DFT results

Crystal; Case; Method; Remark; log10[uptake rate on Ru(0001) / uptake rate on HfO2] at 150 °C; log10[uptake rate on Ru(0001) / uptake rate on HfO2] at 250 °C; log10[uptake rate on Ru(0001) / uptake rate on HfO2] at 350 °C
clean Ru(0001) surface versus an a-HfO2 surface with 6.7 OH groups per nm²; initial uptake of tricarbonyl(1,3-cyclohexadiene)ruthenium with no inhibitor, precursor at 10 Pa; transition-state theory on optB88-vdW//r²SCAN+rVV10 (no better than guessing on published processes); "r2SCAN+rVV10 missed its lab check on sticking probabilities; first steps on ideal surfaces, not a film's selectivity; one patch of a glass that a learned potential made; this approach missed its lab check on selectivity; uptake on Ru(0001) may be too high"; 9.1; 8.4; 7.8